Computed values

α-aluminium trifluoride [R-3c], Se_{F} center by DD-RSH-CAM (remark: this method missed its lab check on levels) -> PL FWHM (300 K, hole capture, initial charge -1) 0.82 eV
ordered Hf0.5Zr0.5O2 [Pc], C_{O} center, O position, neighbour shell 2 Hf + 2 Zr averaging 2.19 Å, spin moment 1 μB at q = +3, 0 μB at q = +2 by DD-r2SCAN (remark: it has rearranged away from the named sites; such values missed their lab check) -> emission FWHM at 0 K for electron capture in charge state +3 0.50 eV
amorphous In-Zn-O with In:Zn = 1:2, O atom (bonded to 2 In and 2 Zn; 2.61 Å from the defect) at interstitial H (charge -1; as H on metal; nearest metals Zn at 1.6 Å, In at 2.2 Å, Zn at 2.4 Å, In at 3.1 Å and Zn at 3.1 Å) by HSE06 on r2SCAN geometries (remark: such values missed their lab check; a learned potential made the glass; usually not the lowest form at this charge) -> ¹⁷O quadrupolar coupling constant C_Q -3.14 MHz
Si(100)-(2×1) with two H atoms per dimer, one at each end, C atom (in C6H18N3Ti; bonded to 3 H and N; one of 6 alike) of the adsorbed product of the step Si-H* + Ti(NMe2)4 → Si-Ti(NMe2)3* + HNMe2, adsorbed at an areal density of 0.85/nm² by r2SCAN ΔSCF on r2SCAN+rVV10 geometries (remark: not checked against measurements; the product may have lower forms) -> shift of the C 1s binding energy relative to C bonded to 3 H and N in gaseous Ti(NMe2)4, mean over 8 alike atoms 0.11 eV, initial-state part of the C 1s shift (relative to C bonded to 3 H and N in gaseous Ti(NMe2)4, a mean over 8 such atoms) 1.13 eV, final-state (screening) part of the C 1s shift (relative to C bonded to 3 H and N in gaseous Ti(NMe2)4, a mean over 8 such atoms) -1.02 eV
Hf(NEtMe)4 adsorbed on hydroxylated β-Ga2O3(010), with 5.8 terminal OH and 5.8 bridging OH per nm², coverage 0.49 per nm², reacted: HfC12H34N4 (with H2 from the surface, on O) by r2SCAN+rVV10 (remark: not checked against measurements; other products may be lower) -> energy change on reactive adsorption of the gas-phase molecule (negative if exothermic) -3.09 eV
amorphous In-Zn oxide (In:Zn = 1:3), Zn atom (bonded to 4 O at 1.93 to 2.06 Å), defect-free, quenched sample 5 by HSE06 on r2SCAN geometries (remark: such values missed their lab check; a learned potential made the glass) -> C_Q(⁶⁷Zn) 29.6 MHz
amorphous Ga-Zn oxide (Ga:Zn = 1:5), O atom (neighbours Zn at 1.93 Å (which has 3 O), Zn at 1.97 Å (4 O), Zn at 2.01 Å (4 O), Zn at 2.02 Å (4 O); 2.79 Å from the defect) at an O vacancy (charge 0; the missing O was bonded to 5 Zn; nearest metals Zn at 1.9 Å, Zn at 2.0 Å, Zn at 2.1 Å, Zn at 2.4 Å and Zn at 2.6 Å) by LAK ΔSCF on r2SCAN geometries (remark: not checked against measurements; a learned potential made the glass) -> E_B(O 1s) − ⟨E_B(O 1s, defect-free film)⟩ -0.03 eV
zinc-blende ZnS(110) with 1 ML of H2S (one per surface Zn), one-third dissociated into SH and H, band of the antisymmetric C-H stretch of CH3 bonded to Si (6 modes per cell) at the reacting site after the step S-H* + SiMe3(NMe2) → S-SiMe3* + HNMe2, cell area 1.2 nm² by r2SCAN+rVV10 (remark: the product may have lower forms) -> ω_harm (lowest mode of the band) 3094 cm-1, max. harmonic freq. in the band 3114 cm-1
HfF4(100), ligand transfer F* + BCl3 → Cl* + BFCl2, which hands Cl to a top Hf atom (originally bonded to 6 F; already with 1 Cl in place of as many F), 1.52 nm² surface cell by ωB97M-V//r2SCAN+rVV10 (remark: r2SCAN+rVV10 missed its lab check on barriers; no saddle was found) -> activation energy E_a, referenced to the adsorbed state 0.51 eV
Si-Si bond of SiF2-Si on an edge of an H-terminated ten-atom silicon cluster (a (100) surface model), oxidized by peroxyacetic acid in the presence of HF in water, 3 extra explicit H2O, preassociated etchant at 1 mol/L, multistep oxidation by r2SCAN-D4/SMD//B3LYP-D4 (remark: this method missed its lab check; the change with temperature is unreliable) -> lg(k/s⁻¹) per bond from Eyring theory at 80 °C and c(preassociated etchant) = 1 mol/L 5.8
(0001) surface of β-Si3N4 bearing 6.0 NH2 and 6.0 NH per square nanometer, band of the symmetric N-H stretch of weakly hydrogen-bonded NH2 bonded to Si (2 modes per cell) at the reacting site after the step N-H* + HfI4 → N-HfI3* + HI, cell area 1.5 nm² by GGA-PBEsol (remark: not checked against measurements; the product may have lower forms; rough, from few k-points) -> IR band intensity per simulation cell (sum over both field directions parallel to the surface) 980 km/mol
diffusion of the interstitial H along the coincidence interface of Si-terminated CoSi2(111) with two sheets of graphene, 3:7 coincidence cell, 10.9° rotation, graphene strained 0.1% and 0.1% by rev-vdW-DF2 (remark: the same calculation in r2SCAN missed its lab check; an idealized interface) -> energy barrier to migration along [-101] 0.55 eV, energy barrier to migration along [1-21] 0.55 eV, lowest activation energy for migration along the boundary minus that in the bulk 0.32 eV, migration barrier in the easiest direction minus the bulk's, plus the segregation energy -0.96 eV
uncovered (110) face of tantalum, C atom (in C5MoO5; bonded to O and Mo, and to 3 Ta of the surface; one of 3 alike) of the adsorbed product of the step Mo(CO)6 → Mo(CO)5* + CO*, adsorbed at an areal density of 0.81/nm² by r2SCAN on r2SCAN+rVV10 geometries (remark: the product may have lower forms) -> Bader effective charge of carbon in the ground state -0.49 e, QTAIM charge of C in the presence of the core hole, including the hole's charge -0.85 e, increase in the adsorbate's Bader electron population with the core hole (an overestimate of the charge transfer) 0.98, range (max − min) of C 1s shifts over like atoms in the initial-state approximation 0.12 eV
reaction Cu(dmap)2* → Cu(dmap)* + dmap* on Al/Cu-terminated η2-CuAl(001) (axes b < c < a), dmap: 1-dimethylamino-2-propoxide by harmonic transition-state theory on optB88-vdW//rev-vdW-DF2 (remark: the same calculation in rev-vdW-DF2 missed its lab check on barriers; the saddle has no imaginary mode on a rigid slab; it probably has a faster way to split) -> log10 of the forward rate coefficient in s⁻¹ at 200 °C 8.0, log10 of the forward rate coefficient in s⁻¹ at 300 °C 9.1, log10 of the forward rate coefficient in s⁻¹ at 400 °C 9.9, log10 k_b (s⁻¹ per site, unit coverages) at 300 °C 2.7, log10 of the probability of reaction per surface impingement from the gas at 300 °C 0.0
diffusion of the pair of substitutional Zn and a vacancy on Ru sites along the Σ5 (310)[001] symmetric tilt grain boundary in CsCl-type RuAl by r²SCAN (remark: not checked against measurements) -> energy change on moving the defect from bulk RuAl to the boundary (negative if energetically favourable) -1.37 eV
low-density a-InGaZnO4 model with ρ = 5.53 g·cm⁻³, H atom (neighbours Zn at 1.59 Å (which has 3 O); nearest O at 2.62 and 2.79 Å; H at 1.83 Å) at two interstitial H from a split H2 (charge 0; as one H on metal and a hydroxyl; the metals nearest to either H are Zn at 1.6 Å, Ga at 2.4 Å, Zn at 2.5 Å, Ga at 2.6 Å and Zn at 2.7 Å) by LAK on r2SCAN geometries (remark: such values missed their lab check, which had only other elements; a learned potential made the glass) -> C_Q(²H) 0.062 MHz, EFG asymmetry parameter η 0.13
transfer of hfac from adsorbed Ir(hfac)(CO) to the Ir(100) surface to leave adsorbed Ir(CO), hfac: hexafluoroacetylacetonate by harmonic transition-state theory on optB88-vdW//rev-vdW-DF2 (remark: the same calculation in rev-vdW-DF2 missed its lab check on barriers; the barrier may be too low, as DFT didn't follow the whole path) -> log10 k_b (s⁻¹ per site, unit coverages) at 300 °C 5.9
clean (110) surface of InAs, reaction NH3(g) → NH2* + H* (dissociative adsorption; NH2 goes to the In atom and H to the As atom) at two bonded surface atoms (bare In and bare As), 1.57 nm² surface cell by transition-state theory on rev-vdW-DF2//r2SCAN+rVV10 (remark: r2SCAN+rVV10 missed its lab check on barriers) -> log10(rate/s⁻¹) per free site from the gas at 1 Torr, 400 °C -4.0, log10(rate/s⁻¹) per free site from the gas at 1 Torr, 550 °C -2.7, log10(rate/s⁻¹) per free site from the gas at 1 Torr, 700 °C -1.7, log10 of the rate constant in s⁻¹ from the adsorbed state at 400 °C -0.6, log10 of the rate constant in s⁻¹ from the adsorbed state at 550 °C 1.9, log10 of the rate constant in s⁻¹ from the adsorbed state at 700 °C 3.7
the aqueous cleavage of the Zr-O bond of Zr(OH)3-OZr(OH)3 (a cluster model of ZrO2) by two HF, 3 further explicit waters, etchant at 1 mol/L, its parts already together, a path on which the metal first binds the new group by LC-ωPBE-D3(BJ)/SMD//B3LYP-D4 (remark: this method missed its lab check; includes the metal's uptake of water; the metal may hold too few waters; forms with a further bridge, which can be much lower, were left out) -> Gibbs free energy of the fourth transition state (2 H transfers) relative to the separated reactants at 25 °C -128.3 kJ/mol, relative Gibbs energy of intermediate 4 with respect to the separated reactants, with the bond intact and a new group other than water on the metal, at 25 °C -133.9 kJ/mol, Gibbs energy change from the separated reactants to the fifth transition state (Zr–O bond rupture) at 25 °C -128.2 kJ/mol, relative Gibbs energy of the post-reaction complex (25 °C, separated reactants as zero) -159.3 kJ/mol
BN [F-43m], Fe on B's site, charge -2, 3 unpaired electrons, no free-carrier scattering, 1e20 defects/cm³ by r2SCAN + T-matrix and Boltzmann transport (remark: this method missed its lab check on dopants that give free carriers; the defect's scattering is probably a little low; leaves out scattering by the defect's spin or reorientation) -> drop in κ_lat at T = 300 K 60 %, additional thermal resistivity at 300 K 1.9 m K/kW
bare CoSi2(111), ending in a Si-Co-Si trilayer, ordered monolayer of the carboxylic acid C9H18O2 (R-COOH → RCOO* + ½ H2, R = octyl), 4.1 molecules/nm², 2 per cell by rev-vdW-DF2 (remark: this kind of calculation missed its lab check; such tilts were far too large) -> avg. tail tilt vs. surface normal 41 deg
Cd-Se bond breaking by OH⁻(aq) in CdSe modeled as a Cd(OH)(H2O)2-SeH cluster, explicit solvation by 3 extra waters, 1 molar etchant, hydrolytic mechanism by ωB97M-V/SMD//B3LYP-D4 (remark: this method missed its lab check; the change with temperature is unreliable; the metal has fewer neighbors than in many solids, so may react far more easily than its film; the metal may hold too few waters; ωB97M-V's barriers on metals are below measured ones) -> activation free energy at 80 °C (largest rise from the reactants or any earlier minimum) 57.5 kJ/mol, log10 of the pseudo-first-order Eyring rate constant per bond in s⁻¹ at 80 °C and 1 mol/L etchant 4.4
zinc blende gallium monoarsenide [F-43m], S_{As}–Ga_{As}, charge 0, Cs symmetry, atom: the defect's S, with 4 Ga as neighbours by RPBE at r2SCAN's lattice -> Einstein wavenumber ν̃_E in the stiffest direction with the remaining atoms held fixed (supercell of 64 sites, one k-point) 254 cm-1
In-Ga-Zn oxide (amorphous, 3:2:1 metal atomic ratio), In atom (bonded to 5 O; to 4 O without the defect; 3.82 Å from the defect) at interstitial H (charge -1; as H on metal; nearest metals Ga at 1.7 Å, Ga at 1.9 Å, Ga at 2.8 Å, Ga at 2.9 Å and In at 3.3 Å) by HSE06 on r2SCAN geometries (remark: such values missed their lab check, which had only other elements; a learned potential made the glass; usually not the lowest form at this charge) -> ¹¹⁵In NMR quadrupolar coupling parameter C_Q -284 MHz
dehydrated a-SiO2 surface carrying free OH groups (1.4 per nm²) alongside strained, exposed Si atoms, F atom (in ClF; bonded to Cl) of reacted ClF3 (split into ClFO (with O from the slab, with no bond to the surface) and 2 × F (on Si)), adsorbed at an areal density of 0.69/nm² by PBEsol ΔSCF on r2SCAN+rVV10 geometries (remark: not checked against measurements; one small patch, and a learned potential made the glass; the surface is metastable, as it has a lower form; other products may be lower; less sure, as electrons probably drifted into a level that the hole pulls down) -> F 1s binding energy shift with respect to the mean F bonded to Cl in the free ClF3 molecule (3 atoms) -0.59 eV
IrSi [Pnma], cleavage on the (101) plane, MnP-type structure, axes b < a < c, cut between atomic planes 0.98 Å apart, with Si outermost on both sides by r2SCAN+rVV10 on r2SCAN geometries (remark: not checked against measurements) -> ideal work of separation to form two surfaces relaxed with (1×1) periodicity 4.60 J m⁻², unrelaxed work of separation (both surfaces combined) 5.37 J m⁻², critical stress σ_c for rigid cleavage, estimated at the r²SCAN peak-stress opening 37.9 GPa
the reaction Si2H6* → 2 SiH3* on Si-terminated PtSi(011) (axes b < a < c) precovered with 15.8 Si per nm², 1.58 nm² cell by optB88-vdW//rev-vdW-DF2 (remark: not checked against measurements; the surface itself rearranges; the layer rearranges into a lower form than its reference; the search may have missed a lower arrangement of the layer) -> reaction energy with each species adsorbed separately -1.67 eV
interstitial W impurity in a-Si:H with hydrogen concentration of 10 at.%, +1 charge state, Fermi level at the middle of the gap, averaged over supercells using the most stable site in each by DD-PBE0 on r2SCAN geometries (remark: not checked against measurements; a learned potential made the glass; charge or spin leaves the guest in some cells) -> solution energy relative to a free W atom -7.67 eV
a Si dangling bond (backed by three C) with added S near the interface of nitrided SiO2 on the polar faces of 4H-SiC, 0.7 Å into the 4H-SiC from interface 1, the Si face, (0001), of 4H-SiC against nitrided SiO2 by HISS (remark: one site in one model; shallow levels aren't counted; a lower structure may be missing; the passivant also bonds to other atoms; its depth differs with its charge) -> thermodynamically stable charge state with E_F at the 4H-SiC valence band maximum 1 e, lowest-formation-energy charge state at the 4H-SiC conduction band minimum -1 e
aqueous reaction between the HF2⁻ anion and Si(SiH3)3-H (a cluster analogue of silicon) that breaks the Si–H bond, no explicit water beyond the model, etchant concentration 1 mol·L⁻¹, associative mechanism by B3LYP-D4/C-PCM (remark: this method missed its lab check; with so few waters the barrier may be far off) -> Gibbs free energy increase at 25 °C between the two points that define the ωB97M-V barrier 85.0 kJ/mol
a-ZrO2 between two TiN(001) contacts (5.2 extra O/nm²), O on N's site (in the electrode's outer plane; nearest its centre are O at 0.0 Å, Ti at 2.0 Å and Ti at 2.2 Å) in a stack by PBEsol on r2SCAN geometries (remark: atoms' shifts narrowly missed their lab check; one small model of the interface) -> initial-state contribution to the defect-induced O 1s binding-energy shift of an atom 2.9 Å from the defect's center 0.04 eV, initial-state contribution to the defect-induced O 1s binding-energy shift of an atom 3.0 Å from the defect's center 0.03 eV, defect-induced N 1s BE shift without final-state effects (mean of 4 atoms 3.0 Å from the defect center) 0.03 eV
the gas-phase reaction Y(Me-amd)3 + H2O → Y(OH)(Me-amd)2 + HMe-amd, Me-amd: N,N'-dimethylacetamidinato by transition-state theory on PBE0-D3(BJ) (remark: not checked against measurements; the saddle lies below the separated products; the reactants first form a complex; the barrier from the reactants' complex may be much higher) -> log10 of the pseudo-first-order rate constant in s⁻¹ at 100 Pa of co-reactant and 400 °C 6.8